amorphous In-Ga-Zn oxide (In:Ga:Zn = 4:1:1), O atom (neighbours In at 2.09 Å (which has 6 O), In at 2.16 Å (5 O), In at 2.18 Å (5 O), In at 2.26 Å (7 O)), defect-free, quenched sample 7, rearranged to a lower form, 1 eV broadening, energy scale calibrated to ZnO's measured peak | r2SCAN with a full core hole (remark: such values missed their lab check; a learned potential made the glass) | O K-edge onset energy (σ = 0.25 Mb) 531.56 eV | intensity-weighted mean energy of the O K-edge absorption (528–548 eV) 538.52 eV | photon energy of the 1st of 2 absorption maxima at the oxygen K edge 533.1 eV | O K-edge photoabsorption peak location (no. 2 of 2) 539.1 eV
amorphous In-Ga-Zn oxide (In:Ga:Zn = 2:3:1), O atom (neighbours Ga at 1.82 Å (which has 4 O), Ga at 1.85 Å (5 O), In at 2.22 Å (6 O)), defect-free, quenched sample 3, 1 eV broadening, energy scale calibrated to ZnO's measured peak | r2SCAN with a full core hole (remark: such values missed their lab check; a learned potential made the glass) | O K-edge onset energy (σ = 0.25 Mb) 532.55 eV | intensity-weighted mean energy of the O K-edge absorption (528–548 eV) 538.68 eV | photon energy of the 1st of 2 absorption maxima at the oxygen K edge 535.1 eV | O K-edge photoabsorption peak location (no. 2 of 2) 537.1 eV
amorphous In-Zn-O with In:Zn = 1:5, O atom (neighbours Zn at 1.86 Å (which has 3 O), Zn at 1.95 Å (4 O), Zn at 2.14 Å (4 O), In at 2.17 Å (5 O); 2.46 Å from the defect) at an O vacancy (charge +2; the missing O was bonded to 1 In and 3 Zn; nearest metals Zn at 2.0 Å, Zn at 2.2 Å, Zn at 2.5 Å, In at 2.6 Å and In at 3.3 Å), broadening of 1 eV, energy axis shifted so the ZnO peak matches experiment | r2SCAN with a full core hole (remark: such values missed their lab check; a learned potential made the glass) | O K-edge onset energy (σ = 0.25 Mb) 531.73 eV | intensity-weighted mean energy of the O K-edge absorption (528–548 eV) 538.54 eV | photon energy of the 1st of 3 absorption maxima at the oxygen K edge 533.2 eV | O K-edge photoabsorption peak location (no. 2 of 3) 535.3 eV | O K-edge absorption peak energy (3rd of 3 peaks) 538.1 eV
amorphous Ga-Zn-O with Ga:Zn = 1:1, O atom (neighbours Ga at 1.81 Å (which has 4 O), Ga at 1.85 Å (4 O), Zn at 1.98 Å (5 O)), pristine structure from quench run 1, 1 eV line broadening, absolute energy scale set by the measured peak of ZnO | r2SCAN with half a core hole (remark: such values missed their lab check; a learned potential made the glass) | O K-edge onset energy (σ = 0.25 Mb) 532.61 eV | intensity-weighted mean energy of the O K-edge absorption (528–548 eV) 539.13 eV | photon energy of the 1st of 3 absorption maxima at the oxygen K edge 536.9 eV | O K-edge photoabsorption peak location (no. 2 of 3) 540.2 eV | O K-edge absorption peak energy (3rd of 3 peaks) 545.4 eV
amorphous In-Ga-O with In:Ga = 1:2, O atom (of a hydroxyl; neighbours Ga at 1.92 Å (which has 4 O), In at 2.13 Å (6 O); H at 0.976 Å; 0.98 Å from the defect) at interstitial H (charge +1; as a hydroxyl; nearest metals Ga at 2.5 Å, In at 2.6 Å, Ga at 2.7 Å, Ga at 2.8 Å and In at 3.2 Å), broadening of 1 eV, energy axis shifted so the ZnO peak matches experiment | LAK with a full core hole on r2SCAN geometries (remark: such values missed their lab check; a learned potential made the glass) | O K-edge onset energy (σ = 0.25 Mb) 533.76 eV | intensity-weighted mean energy of the O K-edge absorption (528–548 eV) 539.49 eV | photon energy of the 1st of 2 absorption maxima at the oxygen K edge 538.0 eV | O K-edge photoabsorption peak location (no. 2 of 2) 544.5 eV
a-In–Ga–Zn–O with cation ratio In:Ga:Zn = 2:1:3, O atom (neighbours Ga at 1.85 Å (which has 4 O), Ga at 1.86 Å (5 O), Zn at 1.91 Å (4 O)), pristine structure from quench run 1, 1 eV line broadening, absolute energy scale set by the measured peak of ZnO | r2SCAN with half a core hole (remark: such values missed their lab check; a learned potential made the glass) | O K-edge onset energy (σ = 0.25 Mb) 532.78 eV | intensity-weighted mean energy of the O K-edge absorption (528–548 eV) 539.37 eV | photon energy of the 1st of 4 absorption maxima at the oxygen K edge 534.9 eV | O K-edge photoabsorption peak location (no. 2 of 4) 536.7 eV | O K-edge absorption peak energy (3rd of 4 peaks) 540.3 eV | O K-edge XANES peak energy (peak 4 of 4) 543.4 eV
a-In–Ga–Zn–O with cation ratio In:Ga:Zn = 3:2:1, O atom (neighbours Zn at 1.96 Å (which has 4 O), In at 1.99 Å (4 O), In at 2.07 Å (5 O)), pristine structure from quench run 2, 1 eV line broadening, absolute energy scale set by the measured peak of ZnO | r2SCAN with half a core hole (remark: such values missed their lab check; a learned potential made the glass) | O K-edge onset energy (σ = 0.25 Mb) 531.13 eV | intensity-weighted mean energy of the O K-edge absorption (528–548 eV) 538.42 eV | photon energy of the 1st of 3 absorption maxima at the oxygen K edge 532.6 eV | O K-edge photoabsorption peak location (no. 2 of 3) 536.7 eV | O K-edge absorption peak energy (3rd of 3 peaks) 542.2 eV
low-density amorphous structure of InGaZnO4 at 5.24 grams per cubic centimetre, O atom (neighbours Ga at 1.86 Å (which has 4 O), Ga at 1.86 Å (4 O), Ga at 1.88 Å (4 O)), pristine structure from quench run 7, 1 eV line broadening, absolute energy scale set by the measured peak of ZnO | r2SCAN with half a core hole (remark: such values missed their lab check; a learned potential made the glass) | O K-edge onset energy (σ = 0.25 Mb) 533.13 eV | intensity-weighted mean energy of the O K-edge absorption (528–548 eV) 539.59 eV | E_peak of the O K-edge absorption (single peak) 537.9 eV